Simulation summary

scalar-relativistic Hartree-Fock run on an isolated pair of neutral P and Tc atoms, lowest electronic state found, spin-unrestricted (remark: unlike r2SCAN's) finished: 2M_S at R = 0.4 Å = 2, 2M_S at R = 0.45 Å = 2, 2M_S at R = 0.5 Å = 2, 2M_S at R = 1 Å = 2, 2M_S at R = 1.2 Å = 2, 2M_S at R = 1.4 Å = 4
r2SCAN meta-GGA run on amorphous In-Ga-Zn oxide (In:Ga:Zn = 2:1:2), Zn atom (bonded to 4 O; 3.46 Å from the defect) at interstitial H (charge -1; as H on metal; nearest metals In at 1.9 Å, In at 2.0 Å, Zn at 3.1 Å, Zn at 3.2 Å and In at 3.3 Å) (remark: not checked against measurements; a learned potential made the glass; the structure isn't a minimum in HSE06; usually not the lowest form at this charge; without the cell's charged background, about 0.2 eV higher per unit of positive charge; with the core hole its sign may differ) finished: initial-state contribution to the Zn 1s binding energy shift from the average over Zn atoms in the defect-free film = -0.41 eV, change in the atom's initial-state Zn 1s binding energy on introducing the defect = 0.06 eV
r2SCAN-D4//ωB97X-D3(BJ) run on gas-phase formation of Rh(C₂H₅)Cl₂ and Zn(C₂H₅)Cl from RhCl₃ and Zn(C₂H₅)₂ via ligand exchange (remark: not checked against measurements; a ground state's spin is unsure) finished: 298 K activation enthalpy for the singlet channel measured from the separated-reactant asymptote = -37.3 kJ mol⁻¹
RPBE//rev-vdW-DF2 run on cyclo[CH(SiH₃)CHCHCHCH]* on Si-terminated TaSi₂(101̄2) (remark: the same calculation in rev-vdW-DF2 missed its lab check; an adsorbed state has a lower form, perhaps behind a barrier; some starts fell apart, so it may be short-lived) finished: adsorption energy (negative values indicate binding) = 0.08 eV, E_form (ref. SiH₄(g), CH₄(g), H₂(g)) = 6.75 eV
ωB97M-V//ωB97X-D3(BJ) run on gas-phase dissociation SiH2MeCl⁺ → SiH2Cl + CH3⁺ (remark: not checked against measurements) finished: dissociation energy at 0 K = 3.21 eV
rev-vdW-DF2//r2SCAN+rVV10 run on SiO₂(101) in the α-cristobalite phase functionalized with Si-H groups at 4.9 nm⁻², reaction aniline → NHPh* + H* (by N-H scission, opening one of the surface's Si-O bonds), 1.63 nm² periodic slab model (remark: not checked against measurements) finished: reaction energy to the adsorbed products, relative to the separated reactants = 1.01 eV
detailed balance with unit sticking on RPBE//rev-vdW-DF2 run on atomic Br adsorbed on Al-terminated Al3Ti(110) (remark: the same calculation in rev-vdW-DF2 missed its lab check on binding energies) finished: log₁₀ of the desorption rate coefficient in s⁻¹ at 200 °C = -15.9, log₁₀ of the desorption rate coefficient in s⁻¹ at 300 °C = -10.7, log₁₀ of the desorption rate coefficient in s⁻¹ at 400 °C = -7.1
ωB97M-V//ωB97X-D3(BJ) run on gas-phase dissociation Co(O2CH)⁻ (rearranged) → Co⁻ + O2CH (remark: not checked against measurements) finished: dissociation energy at 0 K = 4.40 eV
rev-vdW-DF2 run on an adlayer of atomic P on Mo/N-terminated β-Mo2N(001), 1.08 nm² cell (remark: not checked against measurements) finished: adlayer formation energy per adsorbate at 18.5/nm², with gaseous PH₃ and H₂ as reference states = -0.66 eV
r2SCAN+rVV10 run on (111) surface of cubic (Fm-3m) HfO2, bare, lowest termination found (remark: not checked against measurements; keeps its phase only while its symmetry is held) finished: surface energy = 1.34 J/m²
B2GP-PLYP-D3(BJ)//ωB97X-D3(BJ) run on the gas-phase dissociative electron attachment e⁻ + AuCl(NH3) → AuCl⁻ + NH3 (remark: not checked against measurements) finished: 0 K thermochemical threshold energy = -0.10 eV
HSE06 + one-dimensional multiphonon theory run on monoclinic IGZO [P2/m, no. 10], missing O atom paired with Hf incorporated on the In sublattice, ordered cations, In-site coordination 6 O (2.19 Å mean) and O-site coordination 3 In + 1 Zn (2.12 Å mean), magnetic moment 1 μB at charge +2 and 0 μB at charge +1, metastable structure in charge state +2 (remark: one charge is never the lowest (negative U); the pair isn't bound at some charges; one vibration describes it poorly; near or past the s-wave limit, so it only shows fast capture; such values missed their lab check badly, and real capture can be far faster) finished: σn (direct multiphonon, 300 K, q = +2) = 7.4e-12 cm², σn (direct multiphonon, 150 K, q = +2) = 1.6e-11 cm², σn (direct multiphonon, 450 K, q = +2) = 4.6e-12 cm², Cn (300 K, direct multiphonon capture, defect charge q = +2 before capture) = 0.00017 cm³/s, activation energy of the electron capture cross-section near 300 K, charge state +2 = -0.03 eV
r2SCAN meta-GGA run on P42/nmc tetragonal HfO₂, Sr on 3.12% of cation sites, compensating O vacancies on 1.56% of O sites, lattice-matched to the polar phase's (001) plane under -3% biaxial strain, own minimum-energy orientation, cation disorder from a single Hf₃₁SrO₆₃ SQS (remark: the same calculation in r2SCAN+rVV10 missed its lab check; the tetragonal cell is distorted, and is tetragonal only on average) finished: direction-averaged clamped-strain static permittivity = 36.6, static relative permittivity perpendicular to the film (constant strain, fourfold axis normal to the film) = 26.1, minimum principal static dielectric constant (clamped, constant strain) = 22.7, second-largest principal static permittivity at constant strain = 29.1, largest principal static relative permittivity ε^S = 58.0
PBEsol (partly with r2SCAN force constants) + T-matrix and Boltzmann transport run on bixbyite In2O3 [Ia-3], N on O's site, neutral, 1 unpaired electron, 1e20 defects/cm³ (remark: the same calculation in r2SCAN missed its lab check; leaves out scattering by the defect's spin or reorientation) finished: average inverse relaxation time for phonon-defect scattering at 0.5 THz (force-constant change ΔK only) = 0.025 ns⁻¹, average inverse relaxation time for phonon-defect scattering at 1 THz (force-constant change ΔK only) = 0.43 ns⁻¹, average inverse relaxation time for phonon-defect scattering at 1.5 THz (force-constant change ΔK only) = 2.5 ns⁻¹, average inverse relaxation time for phonon-defect scattering at 2 THz (force-constant change ΔK only) = 9.7 ns⁻¹, average inverse relaxation time for phonon-defect scattering at 3 THz (force-constant change ΔK only) = 20 ns⁻¹, average inverse relaxation time for phonon-defect scattering at 4 THz (force-constant change ΔK only) = 17 ns⁻¹
r2SCAN-D4//ωB97X-D3(BJ) run on dissociative ionization of gaseous SeCl(SH) by electron impact to give SeCl + SH⁺ + 2 e⁻ (remark: not checked against measurements) finished: 0 K thermochemical threshold energy = 12.78 eV
DFT-LDA run on a 5-layer stack of BN in Ab Ca Ab Ba Ab stacking, sites lettered from the bottom, anions in capitals (remark: not checked against measurements; the LDA lacks long-range dispersion) finished: binding energy per pair of adjacent layers = 10.16 meV/Å²
r2SCAN on HSE06 geometries run on diamond (carbon), substitutional Cl impurity, charge 0, spin 3/2, about C2v symmetry, nucleus: C with 4 C at 1.51 to 1.58 Å, 3.2 Å from the atom with the most spin, mean of 4 alike (remark: the ground state is unsure) finished: spin-up minus spin-down electron count in the atom's Voronoi cell = 0.011 electrons
DFT-LDA run on perovskite SrTiO3 with 1 Hf for Ti in 4 formula units, (110) film clamped to the lattice of SrRuO3, space group P1 (remark: not checked against measurements; for one orientation of the dopants) finished: computed band gap = 2.17 eV
DFT-LDA run on polar orthorhombic (Pca21) Hf0.5Zr0.5O2 with Sc on 3.12% of the cation sites and Ta on 3.12% of the cation sites, stress-free, one quasi-random Hf15Zr15ScTaO64 cell, uniform polarization reversal with oxygen crossing the cation planes, through Pbcm (remark: not checked against measurements) finished: barrier height for polarization switching = 147.8 meV per formula unit, energy of the switched state referenced to the as-built state, dopants staying on the same sites = 0.2 meV per formula unit, spontaneous polarisation along c, taken as half the switched charge = 67.0 μC/cm²
PBEsol on HSE06 geometries run on wurtzite gallium nitride, Cu incorporated on the Ga sublattice, charge -1, spin 1/2, about Cs symmetry, nucleus: N with 3 Ga at 1.90 to 1.91 Å and 1 Cu at 2.05 Å, 2.05 Å from the atom with the most spin (remark: not a gapped ground state in this method) finished: isotropic ¹⁴N hfcc = 3.18 MHz, ¹⁴N dipolar HFCC A_dip (A∥ = A_iso + 2A_dip) = 2.11 MHz, ¹⁴N nuclear quadrupole coupling constant = -0.97 MHz, spin-up minus spin-down electron count in the atom's Voronoi cell = 0.054 electrons
r2SCAN-D4//ωB97X-D3(BJ) run on gas-phase dissociative electron attachment e⁻ + ZrCpBr2 → ZrBr2 + Cp⁻ (remark: not checked against measurements) finished: 0 K thermochemical threshold energy = 2.90 eV
r2SCAN meta-GGA run on non-crystalline In-Zn oxide of metal composition In:Zn = 1:3, Zn atom (neighbours O at 2.04, 2.04, 2.07 and 2.08 Å; H at 1.68 Å; nearest metal Zn at 2.72 Å; 1.68 Å from the defect) at interstitial H (charge -1; as H on metal; nearest metals Zn at 1.7 Å, Zn at 1.7 Å, Zn at 2.6 Å, In at 3.0 Å and Zn at 3.1 Å) (remark: not checked against measurements; a learned potential made the glass; usually not the lowest form at this charge; includes a lasting rearrangement of the glass; without the cell's charged background, about 0.2 eV higher per unit of positive charge; with the core hole its sign may differ) finished: initial-state contribution to the Zn 1s binding energy shift from the average over Zn atoms in the defect-free film = 0.15 eV, change in the atom's initial-state Zn 1s binding energy on introducing the defect = 0.64 eV
rev-vdW-DF2 run on MeCp adsorbed on Al/Sc-terminated Al3Sc(111) (remark: this method missed its lab check) finished: formation energy ΔEf with respect to gaseous CH₄ and H₂ = 4.85 eV
rev-vdW-DF2 run on cyclo[C(CH₂CH₃)(SiCl)CHCHCHCH]* to cyclo[C(CH₂CH₃)(Si)CHCHCHCH]* + Cl* over Ni-terminated δ-Ni₂Si(100) (axes b < a < c) finished: stretched Si-Cl bond length in the TS geometry (bond breaking) = 2.65 angstrom, imaginary frequency of the transition state (magnitude, rigid slab) = 108 cm-1, q_Bader(ads) at the TS = -0.11 e, ZPVE correction to the forward barrier height = -0.03 eV
PBE0-D3(BJ)//ωB97X-D3(BJ) run on dissociative ionization of gaseous GeClBr₂ into GeBr₂ + Cl⁺ + 2 e⁻ by electron impact (remark: not checked against measurements) finished: 0 K thermochemical threshold energy = 15.10 eV
r2SCAN+rVV10 run on anatase TiO2 with 1 Sc for Ti and 1 Sb for Ti in 8 formula units, lowest arrangement found, stress-free, space group Cm, the ideal anatase cell's axes a ≤ b (remark: this method missed its lab check; the cell is polar, so this may be a frozen ferroelectric's response) finished: soft phonon frequency for polarization along a = 44 cm-1, soft-mode frequency ωs in the b direction = 56 cm-1, frequency of the c-polarised soft phonon = 324 cm-1, soft-mode fraction of the ionic dielectric constant along a = 0.62, fraction of the b-axis ionic permittivity due to the soft mode = 0.27, fractional soft-mode contribution to ε_ion along c = 0.18
r2SCAN+rVV10 run on Ge(100)-(2×1) surface made up of H–Ge–Ge–OH dimers with all OH groups on one side of the row, band of the C-C stretch of CH3 bonded to C (mixed with the N-C stretch of CH3 bonded to N; the higher in wavenumber of 2 such; one mode per cell) at the reacting site after the step O-H* + Hf(NEtMe)4 → O-Hf(NEtMe)3* + HNEtMe, slab model with a cell area of 1.3 nm² (remark: the product may have lower forms) finished: harmonic frequency ω = 1044 cm-1
r2SCAN meta-GGA run on non-crystalline Ga-Zn oxide of metal composition Ga:Zn = 5:1, O atom (bonded to 3 Ga; 3.50 Å from the defect) at interstitial H (charge +1; as a hydroxyl; nearest metals Zn at 2.4 Å, Ga at 2.6 Å, Ga at 2.6 Å, Zn at 2.8 Å and Zn at 2.8 Å) (remark: such values missed their lab check; a learned potential made the glass) finished: ¹⁷O NMR quadrupolar coupling parameter C_Q = 4.79 MHz, quadrupolar asymmetry parameter ηQ = 0.73
r2SCAN-D4//ωB97X-D3(BJ) run on gas-phase dissociation GaMe3(CO) → GaMe3 + CO (remark: not checked against measurements) finished: BDE(0 K) = 0.20 eV
r2SCAN+rVV10//rev-vdW-DF2 run on OH(ads) on Cu(111) (remark: the same calculation in rev-vdW-DF2 missed its lab check) finished: formation energy ΔEf with respect to gaseous H₂O and H₂ = -0.36 eV
PBE0-D3(BJ)//ωB97X-D3(BJ) run on gas-phase dissociative ionization e⁻ + VCp2 → VCp + Cp⁺ + 2 e⁻ (remark: not checked against measurements) finished: 0 K thermochemical threshold energy = 13.21 eV
r2SCAN meta-GGA run on amorphous In-Ga-Zn-O (In:Ga:Zn = 4:2:3), O atom (bonded to 4 In; 2.84 Å from the defect) at interstitial H (charge +1; as a hydroxyl; nearest metals Zn at 2.2 Å, Zn at 2.6 Å, In at 2.6 Å, In at 2.7 Å and In at 2.8 Å) (remark: not checked against measurements; a learned potential made the glass; without the cell's charged background, about 0.2 eV higher per unit of positive charge; with the core hole its sign may differ) finished: initial-state contribution to the O 1s binding energy shift from the average over O atoms in the defect-free film = 0.35 eV, change in the atom's initial-state O 1s binding energy on introducing the defect = 0.21 eV